Formula  System  Functional  Remark  Net Mo growth per cycle (300 °C) [atoms/nm²]  Net Mo growth per cycle (400 °C) [atoms/nm²]
Mo growth on Mo(110) by thermal ALD with alternating Mo(N(CH3)2)4 and Zn(C2H5)2 pulses  doses: 10 Pa for 2 s then 100 Pa for 10 s, with 5 s purges  a mean-field microkinetic model on r²SCAN+rVV10//rev-vdW-DF2 (worse than guessing on published processes)  this model missed its lab check; the model has no sink for the precursor's carbon, so any that stays limits growth; saturation is unsure, as dense layers rebuild the surface; no growth of Mo, with solid C favoured; that may be false, as this functional puts deposition too far uphill  0.00  0.00